Simulation summary

Formula & Space group & System & Theory & Remark & Defect formation energy [eV] \\
\hline
S$_{5}$Se$_{3}$TaW$_{3}$ & Cm & neutral Se-on-W antisite defect (site 2 of 3), vs. pure elements, 24 atoms/cell & PET-OMat-S (machine-learned potential) & doubtful: it includes the strain energy of another functional's geometry & 4.7 \\
Ca$_{2}$NiPt$_{3}$Si$_{4}$ & P-4m2 & neutral Si self-interstitial, vs. pure elements, 30 atoms/cell & r2SCAN+SOC & doubtful: it includes the strain energy of another functional's geometry & 1.5 \\
Br$_{2}$HK & P6$_{3}$/mmc & neutral Br-site vacancy, vs. pure elements, 32 atoms/cell & DFT (r2SCAN) & - & 3.5 \\
Cd$_{2}$MgS$_{3}$ & P3m1 & neutral S-site vacancy (next to 4 Cd), vs. pure elements, 24 atoms/cell & r2SCAN+D4 & doubtful: it includes the strain energy of another functional's geometry & 3.3 \\
zinc metastannate & R32 & neutral F interstitial, vs. pure elements, 40 atoms/cell & DFT-PBEsol & - & 0.8 \\
Cu$_{4}$LaSc & P6/mmm & neutral H interstitial, vs. pure elements, 24 atoms/cell & r2SCAN+SOC & doubtful: it includes the strain energy of another functional's geometry & -0.3 \\
AgGaSc$_{2}$ & Fm-3m & neutral Sc-site vacancy, vs. pure elements, 32 atoms/cell & hybrid DFT (HSE06) & doubtful: it includes the strain energy of another functional's geometry & 2.1 \\
Cu$_{6}$TaTe$_{8}$V & P-4m2 & neutral Te-site vacancy (next to 3 Cu and 1 Ta), vs. pure elements, 32 atoms/cell & DFT (r2SCAN) & - & 3.8 \\
MgZnSn3O8 & Cm & neutral Sn vacancy (site 2 of 2), 26-atom cell, from the pure elements & MACE-MPA-0 (machine-learned potential) & - & 10.1 \\
Nb$_{2}$PtS$_{6}$ & - & neutral S-site vacancy (site 1 of 3) in a sheet, vs. pure elements, 27 atoms/cell & MS-B86bl & doubtful: it includes the strain energy of another functional's geometry & 2.4 \\
Sn2PtS5Se & - & neutral Sn vacancy (next to 5 S and 1 Se) in a sheet, 27-atom cell, from the pure elements & hybrid DFT (HSE06) & - & 4.2 \\
Ag$_{2}$CaZn$_{9}$ & C2/m & neutral Zn-site vacancy (site 2 of 3), vs. pure elements, 36 atoms/cell & DFT (r2SCAN) & - & 0.7 \\
CaCo$_{5}$Zn$_{7}$ & C2 & neutral Zn-on-Co antisite defect (next to 4 Co and 6 Zn), vs. pure elements, 26 atoms/cell & PET-OMat-S (machine-learned potential) & - & -0.4 \\
As$_{3}$BGa$_{3}$N & P1 & neutral As-site vacancy (next to 4 Ga), vs. pure elements, 32 atoms/cell & DFT (r2SCAN) & - & 1.3 \\
Al$_{2}$As$_{6}$Ga$_{3}$In & Pm & neutral In-on-Ga antisite defect (site 1 of 3), vs. pure elements, 48 atoms/cell & hybrid DFT (HSE06) & - & 0.2 \\
Ge$_{4}$Si$_{7}$Sn$_{5}$ & Pm & neutral Ge-site vacancy (site 3 of 4), vs. pure elements, 32 atoms/cell & DFT-PBEsol & - & 0.4 \\
Pd$_{2}$SrZn & C2/m & neutral Pd-on-Sr antisite defect (20-fold site), vs. pure elements, 36 atoms/cell & DFT-PBEsol & - & 1.8 \\
Sn2Si6C7Ge & Cm & neutral Ge-on-Sn antisite (site 1 of 2), 32-atom cell, from the pure elements & WC & doubtful: it includes the strain energy of another functional's geometry & -1.1 \\
Au$_{4}$In$_{3}$Sb$_{3}$ & P3m1 & neutral Au-site vacancy (site 4 of 4), vs. pure elements, 30 atoms/cell & vdW-DF & doubtful: it includes the strain energy of another functional's geometry & -0.7 \\
Al$_{2}$C$_{2}$Hf$_{3}$Ta & P3m1 & neutral Hf-site vacancy (site 1 of 3), vs. pure elements, 32 atoms/cell & optB86b-vdW & doubtful: it includes the strain energy of another functional's geometry & 4.7 \\
NbS$_{3}$Se$_{3}$W$_{2}$ & P3m1 & neutral Se-site vacancy (site 1 of 3), vs. pure elements, 36 atoms/cell & hybrid DFT (HSE06) & doubtful: it includes the strain energy of another functional's geometry & 1.8 \\
Al$_{2}$As$_{7}$Ga$_{4}$In & R3m & neutral Ga-site vacancy (site 3 of 4), vs. pure elements, 42 atoms/cell & MS-PBEl & doubtful: it includes the strain energy of another functional's geometry & 3.4 \\
Sr2PtAuN & P4/mmm & neutral Au interstitial, 30-atom cell, from the pure elements & SCAN+rVV10 & doubtful: it includes the strain energy of another functional's geometry & 0.8 \\
TbC3O6H3 & R3m & neutral vacancy on the H sublattice, 26-atom supercell, elemental reference states & DFT-PBEsol & - & 2.1 \\